formula & symmetry & case & method & remark & result \\
\hline
La$_{4}$SnSe$_{3}$ (lanthanum tin selenide) & I4/mmm & - & AM05 & - & DOS within ~0.2 eV of E$_{F}$ 0.450 states/eV per atom \\
Ga$_{2}$In$_{4}$P$_{5}$As & P3m1 & - & GW (G0W0@HSE06) & - & calculated direct gap E$_{g}$,dir 1.149 eV \\
intermetallic V$_{6}$MoFe & P4/mmm & under biaxial strain of +0.8% in the (001) plane & r2SCAN & - & mean atomic volume 13.2 Å^3/atom \\
Hf$_{3}$PdCoAgAl$_{3}$ & P$\bar{6}$ & - & BEEF-vdW & - & calculated E$_{gap}$ 0.00 eV \\
Rb$_{2}$TlAuH$_{6}$ (rubidium thallium gold hydride) & Fm$\bar{3}$m & - & HSE06 & - & calculated E$_{gap}$ 0.00 eV \\
PdNi$_{3}$B$_{2}$ (palladium nickel boride) & Fmm2 & - & MACE-MPA-0 (machine-learned potential) & without LO-TO splitting & maximum zone-center phonon frequency (no LO-TO splitting) 455 1/cm \\
intermetallic Ag$_{2}$Co$_{8}$Ni & C2/m & - & r2SCAN & - & density ρ 9.351 g/cc; average nearest-neighbour interatomic distance 2.404 Å; length of lattice vector a 12.74 Å; b-axis lattice constant 3.795 Å; c-axis lattice parameter 5.744 Å; lattice angle β of the conventional cell 107.5 ° \\
Ca5Au4Mg & P4/mmm & - & PBEsol+SOC & - & DOS within ~0.2 eV of E$_{F}$ 0.554 states/eV per atom \\